Computed values

[HSE06 on r2SCAN geometries] amorphous InGaZnO4 (cooled at 3 K/ps), O atom (bonded to 4 In and 1 Zn; 2.68 Å from the defect) at an O vacancy holding one H (charge -1; as H on metal; the missing O was bonded to 2 In and 1 Ga; nearest metals Ga at 1.7 Å, In at 1.8 Å, In at 2.2 Å, Ga at 3.3 Å and Zn at 3.5 Å) (remark: such values missed their lab check; a learned potential made the glass; it may ionize in a larger cell; metals trap two of the electrons, and in HSE06 such forms are almost never as stable as charge +1): ¹⁷O quadrupolar coupling constant C_Q = -2.40 MHz